First-principles data

Crystal  Symmetry  System  Method  Remark  Result  experimental value
SrZnH4  P4/mmm  -  AM05  -  volume 11.5 Å³ per atom  -
NbCrN2  P4/mmm  -3% uniaxial strain along [100]  HSE06  -  computed band gap 0.00 eV  -
rhombohedral Ta6NbC7  R-3m  at 9 GPa  LAK  -  computed band gap 0.00 eV  -
tetragonal Ru3PtNiSi5  P4mm  -  PBE  -  formation energy -0.46 eV per atom  -
trigonal In2AlN3  P-3m1  +1.2% uniaxial strain along [11-20]  MACE-MPA-0 (machine-learned potential)  -  energy relative to the unstrained cell 1.205 meV/atom; uniaxial stress, positive in tension 2.775 GPa  -
trigonal TiSi5C6  P3m1  +1% uniaxial strain along [11-20]  PBEsol  -  volume 10.9 Å³ per atom  -
tetragonal RbAgO  P4/nmm  on the lattice of RbKO  PBEsol  -  mean distance to the nearest neighbour 2.202 Å; mean distance from the Ag site to its first shell of neighbours 1.974 Å  -
rhombohedral In2Al2As3Bi  R3m  -  PBEsol  -  density 5.405 g/cm³; mean distance to the nearest neighbour 2.566 Å; lattice constant a 4.241 Å; lattice constant c 42.44 Å; mean distance from the Bi site to its 4 nearest neighbours 2.786 Å  -
orthorhombic MnFeCo2Ni4  Pmm2  +1% biaxial strain in the (010) plane  PBE  -  lattice constant a 3.588 Å; lattice constant b 3.521 Å; lattice constant c 7.174 Å; density 8.491 g/cm³; mean distance to the nearest neighbour 2.493 Å; shortest distance from Fe to its first shell of neighbours 2.464 Å  -
HfZrSe4  -  sheet, +3% uniaxial strain along a shortest lattice vector  PBE  without LO-TO splitting  highest zone-center phonon 237 cm⁻¹  -
B3 aluminum antimonide  -  -  GW (G₀W₀@PBE)  -  computed smallest direct gap 2.217 eV  smallest direct gap 2.3 eV (zincblende, 0 K, at zone centre)
platinum(IV) sulfide  -  atomically thin sheet, +4% biaxial strain in its plane  PBE  -  ionization energy 6.26 eV  -